How well do first-principles methods describe zinc-blende ZnTe?

Lattice thermal conductivity at 300 K: calculated: Boltzmann equation in the hybrid HSE06 17.32 W/(m K); Boltzmann equation in r2SCAN+rVV10 20.56 W/(m K); PET-OMat-S (machine-learned potential) 13.64 W/(m K); r2SCAN+rVV10 21 W/(m K); Boltzmann equation in r2SCAN 19.1 W/(m K); PET-OMAD-S+D3(BJ) (machine-learned potential) 20.75 W/(m K); r2SCAN meta-GGA 20.42 W/(m K); PET-OMat-S+D3(BJ) (machine-learned potential) 18.45 W/(m K); PET-MAD-S 1.6 (machine-learned potential) 28.34 W/(m K); DFT (PBEsol) 22.33 W/(m K); Boltzmann equation in the hybrid HSE06, by the Boltzmann equation in HSE06 17.26 W/(m K) | experiment: 0.18 W/(cm K), or 18 W/(m K) (thermal conductivity, cubic, 300 K)
LO phonon: calculated: DFT (PBE) 194 cm⁻¹; r2SCAN+D3 208 cm⁻¹; r2SCAN+rVV10 207 cm⁻¹; r2SCAN meta-GGA 203 cm⁻¹; DFT-LDA 210 cm⁻¹; HSE06 hybrid DFT 204 cm⁻¹; r2SCAN+D4 207 cm⁻¹; PBE0 206 cm⁻¹; BLYP 181 cm⁻¹; DFT (PBEsol) 204 cm⁻¹; revPBE 189 cm⁻¹; r2SCANh 206 cm⁻¹; B3LYP 195 cm⁻¹; HSEsol 210 cm⁻¹ | experiment: 205 cm⁻¹ (zincblende, 300 K)
Static dielectric constant: calculated: revPBE+D3 10.9; HSEsol 9.89; DFT (PBE) 12.1; r2SCAN+D3 10.3; PBE0 10; DFT-LDA 11.3; r2SCANh 10.1; revPBE 12.3; HSE06 hybrid DFT 10.1; RPBE 12.4; r2SCAN meta-GGA 10.5; DFT (PBEsol) 11.5; HSE06+D3 9.54; r2SCAN0 9.55 | experiment: 10.1 (zincblende, single crystal, clamped); 9.7 (cubic, 298 K); 10.4 (cubic, 300 K)